First-principles data

With HSE06 ΔSCF, we obtain for an O atom (bonded to 1 H at 0.97 Å, 1 Zn at 2.00 Å, 1 In at 2.13 Å and 1 Hf at 2.37 Å; bonded to the added H; 0.1 Å into the amorphous InGa3Zn2O8 from the interface) at a Ga vacancy with added 3 H (charge +3; spin moment 1 μB; 2.4 Å into the amorphous InGa3Zn2O8 from the interface) in a stack of non-crystalline HfO₂ layer over a non-crystalline InGa₃Zn₂O₈ underlayer (remark: atoms' shifts narrowly missed their lab check; one small model of the interface; the mean of any spin-split line; includes a wider rearrangement of the stack; an unsure alignment; atoms move off their sites) a core-level O 1s binding-energy shift (relative to the mean line inside the amorphous InGa3Zn2O8 without the defect) of 2.04 eV.
Calculations on an O atom (bonded to 1 Al at 1.74 Å and 2 Hf at 2.09 to 2.35 Å; 3.0 Å from the defect's centre; 0.2 Å into the amorphous HfO2 from the interface) at an O vacancy with added H (charge +1; 0.5 Å into the amorphous HfO2 from the interface) in a stack of non-crystalline HfO₂ layer over a non-crystalline Al₂O₃ underlayer with PBEsol ΔSCF on HSE06 geometries (remark: atoms' shifts narrowly missed their lab check; one small model of the interface; includes a wider rearrangement of the stack; atoms move off their sites) yield a core-level O 1s binding-energy shift (relative to the mean line inside the amorphous HfO2 without the defect) of -0.11 eV, an initial-state part of the O 1s shift (relative to the mean line inside the amorphous HfO2 without the defect) of -0.42 eV and a final-state (screening) part of the O 1s shift (relative to the mean line inside the amorphous HfO2 without the defect) of 0.31 eV.
Calculations on an O atom (in Cl3MoO; bonded to Mo, and to Ir of the surface) of reacted MoOCl4 (split into Cl3MoO (on Ir and O) and Cl (on Ir)) on (111) surface of iridium with 25% of its fcc hollows occupied by oxygen in a 2×2 superstructure (adsorbed at a surface density of 0.98 × 10¹⁴ per cm²) with PBEsol ΔSCF on r2SCAN+rVV10 geometries (remark: not checked against measurements; other products may be lower) yield a core-level O 1s binding-energy shift (relative to O bonded to Mo in gaseous MoOCl4, after adding the adsorbate-free surface's work function) of -2.82 eV.
With r2SCAN ΔSCF, we obtain for a hydroxyl's O at interstitial H (charge -1; with two electrons trapped on metals) in amorphous indium gallium zinc oxide with an atomic ratio of In:Ga:Zn = 3:2:1 (remark: a learned potential made the glass; without the cell's charged background, about 0.2 eV higher per unit of positive charge; most sites may ionize in a larger cell; some sites aren't minima in HSE06; some sites include a lasting rearrangement of the glass; most sites are probably less stable than at charge +1) a core-level O 1s binding-energy shift (relative to its element's mean in the defect-free film, mean over the 6 sites where it's bonded to 1 In and 1 Ga) of 1.42 eV and a core-level O 1s binding-energy shift (relative to its element's mean in the defect-free film, mean over the 3 sites where it's bonded to 1 In, 1 Ga and 1 Zn) of 0.71 eV.
Calculations on an O atom (of a hydroxyl; neighbours In at 2.27 Å (which has 5 O), In at 2.30 Å (4 O), In at 2.31 Å (5 O); H at 0.985 Å; 0.99 Å from the defect) at an O vacancy holding two H (charge +2; as one H on metal and a hydroxyl; the missing O was bonded to 3 In; nearest metals In at 2.2 Å, In at 2.3 Å, In at 2.4 Å, In at 3.2 Å and In at 3.2 Å) in amorphous In2O3 with LAK ΔSCF on r2SCAN geometries (remark: a learned potential made the glass; without the cell's charged background, about 0.2 eV higher per unit of positive charge) yield a core-level O 1s binding-energy shift (relative to its element's mean in the defect-free film) of 1.72 eV.
Calculations on the H-Mg pair (Hᵢ–Mg(Ti)) in rutile titanium dioxide (space group No. 136) (charge -1, atom: O with 1 H at 0.98 Å, 1 Mg at 2.07 Å and 2 Ti at 2.09 Å, 1.0 Å from the defect) with r2SCAN ΔSCF (remark: such values missed their lab check) yield a core-level O 1s binding-energy shift (relative to the perfect crystal) of 1.53 eV, an initial-state part of the O 1s shift (relative to the perfect crystal) of 0.39 eV and a final-state (screening) part of the O 1s shift (relative to the perfect crystal) of 1.14 eV.
Calculations on an O atom (neighbours Ga at 1.80 Å (which has 5 O), In at 2.03 Å (6 O), In at 2.11 Å (6 O); 3.92 Å from the defect) at an O vacancy (charge 0; the missing O was bonded to 1 In, 1 Ga and 2 Zn; nearest metals Ga at 1.3 Å, Zn at 1.8 Å, Zn at 1.9 Å, In at 2.4 Å and In at 3.3 Å) in amorphous indium gallium zinc oxide with an atomic ratio of In:Ga:Zn = 2:3:1 with r2SCAN ΔSCF (remark: not checked against measurements; a learned potential made the glass) yield a core-level O 1s binding-energy shift (relative to its element's mean in the defect-free film) of -1.06 eV.
Calculations on an O atom (neighbours In at 2.07 Å (which has 5 O), In at 2.13 Å (5 O), In at 2.17 Å (5 O), In at 2.42 Å (6 O); 3.99 Å from the defect) at an O vacancy (charge +2; the missing O was bonded to 2 In and 1 Zn; nearest metals Zn at 1.5 Å, In at 2.1 Å, Zn at 2.7 Å, In at 2.9 Å and Zn at 3.1 Å) in amorphous In-Zn oxide (In:Zn = 2:1) with HSE06 ΔSCF on r2SCAN geometries (remark: not checked against measurements; a learned potential made the glass; without the cell's charged background, about 0.2 eV higher per unit of positive charge) yield a core-level O 1s binding-energy shift (relative to its element's mean in the defect-free film) of -0.18 eV.
With HSE06 ΔSCF on r2SCAN geometries, we obtain for an O atom (neighbours Ga at 1.88 Å (which has 4 O), Ga at 1.90 Å (4 O), Ga at 1.94 Å (4 O); 2.56 Å from the defect) at an O vacancy (charge 0; the missing O was bonded to 3 Ga; nearest metals Ga at 1.4 Å, Ga at 1.8 Å, Ga at 2.2 Å, Ga at 2.8 Å and Ga at 3.0 Å) in amorphous Ga₂O₃ (remark: not checked against measurements; a learned potential made the glass) a core-level O 1s binding-energy shift (relative to its element's mean in the defect-free film) of 0.76 eV.
Calculations on an O atom (of a hydroxyl; neighbours Zn at 1.96 Å (which has 4 O), Zn at 2.00 Å (5 O), In at 2.29 Å (6 O); H at 1.020 Å; 1.02 Å from the defect) at interstitial H (charge +1; as a hydroxyl; nearest metals Zn at 2.4 Å, Zn at 2.4 Å, Zn at 2.5 Å, In at 2.7 Å and Zn at 2.8 Å) in amorphous indium gallium zinc oxide with an atomic ratio of In:Ga:Zn = 1:1:2 with LAK ΔSCF on r2SCAN geometries (remark: a learned potential made the glass; includes a lasting rearrangement of the glass; without the cell's charged background, about 0.2 eV higher per unit of positive charge) yield a core-level O 1s binding-energy shift (relative to its element's mean in the defect-free film) of 0.88 eV.
With HSE06 ΔSCF, we obtain for an O atom (bonded to 3 Al at 1.76 to 2.08 Å; 2.8 Å from the defect's centre; 5.1 Å into the amorphous Al2O3 from the interface at the Ga face (0001) of Al0.25Ga0.75N) at an O vacancy (charge 0; 3.6 Å into the amorphous Al2O3 from the interface at the Ga face (0001) of Al0.25Ga0.75N) in a stack of Al2O3 on Al0.25Ga0.75N(0001) (remark: atoms' shifts narrowly missed their lab check; one small model of the interface; the glass has partly ordered) a core-level O 1s binding-energy shift (relative to the same atom without the defect) of -0.40 eV.
Calculations on an O atom (bonded to C and Si; one of 2 alike) of intact adsorbed (3-aminopropyl)triethoxysilane on amorphous Al2O3 with 7.2 OH per nm² (coverage 0.45 per nm²) with PBEsol ΔSCF on r2SCAN+rVV10 geometries (remark: not checked against measurements; one small patch, and a learned potential made the glass; the surface is metastable, as it has a lower form) yield a core-level O 1s binding-energy shift (relative to O bonded to C and Si in gaseous APTES) of -0.04 eV.